Hf3ZrMn2 intermetallic (No. 123), neutral missing hafnium atom (14-fold site), 24-site supercell, all Δμ = 0 relative to the elemental phases | r²SCAN (remark: doubtful) | defect formation enthalpy ΔHf: 1.5 eV
PuSi (Pnma) | GAM | average DOS within approximately ±0.2 eV of the Fermi level: 2.811 states/eV per atom | spin polarisation of the electronic states near the Fermi level: 95.00 % | largest atomic spin magnetic moment: 5.501 μB
Mn2Au3Al (P4mm) | HSE06 (remark: doubtful: it includes the strain energy of another functional's geometry) | E_f: -0.3 eV/atom
Co2ZnSn4 (R-3m), (10-11) surface, 10.8 Å film | optPBE-vdW (remark: doubtful: it includes the strain energy of another functional's geometry) | γ_surf: 0.9 J/m^2